Simulation summary

Within HSE06 on r²SCAN geometries, an O atom (bonded to 2 Ga and 1 Zn; 2.82 Å from the defect) at an O vacancy holding one H (charge +1; as H on metal; the missing O was bonded to 2 Ga and 1 Zn; nearest metals Ga at 1.7 Å, Ga at 1.9 Å, Zn at 2.3 Å, Ga at 3.6 Å and In at 3.8 Å) in amorphous InGaZnO4 of low density (4.75 g/cm³) (remark: such values missed their lab check; a learned potential made the glass) is found to have a quadrupole coupling C_Q of ¹⁷O of 5.74 MHz.
An O atom (neighbours Ga at 1.80 Å (which has 4 O), Ga at 1.90 Å (5 O), In at 2.04 Å (5 O); 3.96 Å from the defect) at interstitial H (charge -1; as H on metal; nearest metals Ga at 1.7 Å, In at 1.7 Å, Ga at 2.6 Å, In at 2.9 Å and In at 3.4 Å) in indium gallium oxide (amorphous, 3 In per 1 Ga) was studied in LAK on r²SCAN geometries (remark: such values missed their lab check; a learned potential made the glass; usually not the lowest form at this charge; includes a lasting rearrangement of the glass), where its quadrupole coupling C_Q of ¹⁷O equals 4.70 MHz and its field-gradient asymmetry η equals 0.55.